| compound | case | functional | remark | segregation energy at the most stable site, relative to the most stable site in bulk Mo (negative = bound) [eV] |
|---|---|---|---|---|
| S impurity in a Σ13 [001](510) symmetric tilt boundary of BCC Mo | solute coverage of 1.32 nm⁻² | DFT (r2SCAN) | this method missed its lab check | -2.97 |